Computed values

When MoMn2Al (1 1 0) (Fm-3m) (4.1 Å film) is calculated with GGA-PBEsol (remark: doubtful), the electronic DOS in a window of about ±0.2 eV centered on the Fermi energy is 1.020 states/eV per atom, the spin polarization ratio near the Fermi energy is 3.84 % and the max. atomic spin moment ms is 1.855 μ_B. We ran PET-OMat-S+D3(BJ) (machine-learned potential) on MgTiN2 (Pnma) and found that its formation energy is -1.4 eV atom⁻¹. We ran r²SCAN on Y6RhZn5 (Cmmm) and found that its unit-cell parameter a is 4.994 angstrom, its b-axis length is 14.97 angstrom, its cell parameter along the c axis is 7.085 angstrom, its calculated density is 6.038 g/cm^3, its average distance from each atom to its closest neighbor is 3.021 angstrom and its minimum distance between any two atoms is 2.993 angstrom. When the (100) surface of SrZnAsF (P4/nmm) (8.1 Å film) is calculated with r²SCAN, the ionization potential (IP) is 3.7 eV. When the point defect Mg_{Cd} (site 3 of 6) in Cd6S2Se3Te (P3m1) (1 in 24) is calculated with r²SCAN, the total spin magnetic moment of the cell is 0.000 μ_B and the max. atomic spin moment ms is 0.000 μ_B. We ran MS0 on a (010) slab of WPt2 (about 8 Å thick, with Ir for the outermost Pt) and found that its work function is 5.1 eV. When Sr2SnSb2 (1 0 0) (P4/mbm) (8.2 Å film) is calculated with HSE, the work function is 2.6 eV. When the point defect v_{Sr}^{0} in SrIrRh2Ga4 (R-3m) (32-atom cell) is calculated with GGA-PBEsol, the electronic DOS in a window of about ±0.4 eV centered on the Fermi energy is 0.380 states/eV per atom. We ran r²SCAN on HfPtAl (P-62c) and found that its electronic DOS in a window of about ±0.4 eV centered on the Fermi energy is 0.363 states/eV per atom. When the point defect Ge_{Si} in beta-KSiH3 (1 in 8) is calculated with mBJ, the calculated max. energy gap near EF is 3.370 eV and the calculated gap between the highest occupied and lowest unoccupied levels is 3.370 eV. We ran GGA-PBEsol on a neutral S vacancy (site 1 of 3) in a sheet of AgP2VS6 (20-atom cell) (remark: not the ground state) and found that its electronic DOS in a window of about ±0.4 eV centered on the Fermi energy is 0.314 states/eV per atom, its spin polarization ratio near the Fermi energy is 13.08 %, its total spin magnetic moment of the cell is 2.099 μ_B and its max. atomic spin moment ms is 1.160 μ_B. When the point defect Sb_{Sn} (12-fold site) in ZrTi6Sn4 (C2/m) (1 in 12) is calculated with AM05, the electronic DOS in a window of about ±0.4 eV centered on the Fermi energy is 1.049 states/eV per atom. When the point defect Si_{Sn} in Ag2ZnSnS4 (I-42m) (1 in 4) is calculated with r²SCAN, the unit-cell parameter a is 5.419 angstrom, the cell parameter along the c axis is 12.18 angstrom, the average distance from the dopant site to its 4 nearest neighbors is 2.158 angstrom and the ΔV_atom/V_atom is -2.444 %. When the (10-10) surface of Li2ZrF6 (P-31m) (12.9 Å film) is calculated with r2SCAN+rVV10, the calculated lowest direct band-gap energy E_dir is 7.447 eV. When Bi substituting for Pb (site 3 of 3) in Pb5CdS6 (C2/m) (1 in 15) is calculated with MACE-MPA-0 (machine-learned potential), the substitution energy is 0.5 eV. When the (010) surface of SrLaAuSTe2 (Cmcm) (7.2 Å film) is calculated with r²SCAN, the E_vac − E_CBM is 2.9 eV.